crystal  symmetry  method  remark  result
ScPdPtZn intermetallic  F4̄3m, no. 216  r²SCAN  -  volume 16 Å³ per atom
zirconium tantalum silicide (Zr₃TaSi₂)  Fmm2, no. 42  r²SCAN  -  per-atom electron population of the occupied Zr(4d) states 3.2; occupied Zr 4d band centre relative to E_F -1.89 eV; per-atom electron population of the occupied Ta(5d) states 4.0; occupied Ta 5d band centre relative to E_F -1.85 eV; per-atom electron population of the occupied Si(3p) states 3.0; occupied Si 3p band centre relative to E_F -3.37 eV
Sc₆Ag₂CO  Fm3̄m, no. 225  r²SCAN  -  11 component of the elastic stiffness tensor in Voigt notation 173 GPa; 12 component of the elastic stiffness tensor in Voigt notation 69.7 GPa; 44 component of the elastic stiffness tensor in Voigt notation 58.4 GPa
barium rhodium ruthenium oxide (Ba₂RhRuO₆)  C2/m, no. 12  r²SCAN  -  N_V (300 K) 4e+19 per cm³; ΔE to next VB (same spin) 0.00 eV; depth of the opposite-spin valence-band top below the VBM 0.17 eV
Cs2TeF7  C2/c  r²SCAN  -  b-axis hole mass m_h,b 10 m₀; m_h at 13° to [100] 22 m₀; hole mass 13° off the ab-plane normal 41 m₀
PdAg₂Zn₄ intermetallic  P2/m, no. 10  r²SCAN  metallic, and in good metals electrons carry most of the heat  B/G ratio 4.31; longitudinal sound velocity v_L 3.88 km s⁻¹; transverse elastic wave velocity v_t 1.63 km s⁻¹; average acoustic velocity 1.85 km s⁻¹; θ_Debye 221 K; minimum lattice thermal conductivity 0.64 W/m·K
Ca₂IrZn₂ intermetallic  Immm, no. 71  r²SCAN  -  volume 21 Å³ per atom
barium rhenium oxide (BaReO₄)  I4₁/a, no. 88  r²SCAN  -  m_e* in the ab plane 3.1 m₀; effective mass of electrons along the crystallographic c axis 19 m₀
ZrPd₁₄Au intermetallic  P4/mmm, no. 123  r²SCAN  -  optical absorption per unit volume of a small spherical particle in water between 400 and 700 nm 16 μm²/μm³; optical absorption per unit volume of a small spherical particle in water between 700 and 1350 nm 3.4 μm²/μm³
La₄TeS₃  P6₃/mmc, no. 194  r2SCAN+rVV10  -  450 nm reflectance 20 %; 550 nm reflectance 13 %; 633 nm reflectance 53 %; 650 nm reflectance 58 %
ytterbium osmium oxide (Yb₃Os₂O₁₀)  C2/m, no. 12  r²SCAN  -  bulk resistivity times mean free path along the axis where the product is largest 162 ×10⁻¹⁶ Ω m²
Pt₂Zn₃In₂ intermetallic  P6₃/mmc, no. 194  r²SCAN  -  Bader volume averaged over Pt sites 23.6 Å3; Bader volume averaged over Zn sites 13.8 Å3; Bader volume averaged over In sites 19.0 Å3